| compound | case | theory | remark | oxygen-17 quadrupolar coupling C_Q [MHz] |
|---|---|---|---|---|
| InGaZnO4 in the amorphous state | O atom (bonded to 1 In, 1 Ga and 2 Zn; 3.48 Å from the defect) at an O vacancy (charge 0; the missing O was bonded to 1 In and 3 Ga; nearest metals Ga at 1.8 Å, Ga at 2.3 Å, Ga at 2.3 Å, In at 2.4 Å and Ga at 3.6 Å) | LAK on r2SCAN geometries | such values missed their lab check; a learned potential made the glass; it may ionize in a larger cell | 3.33 |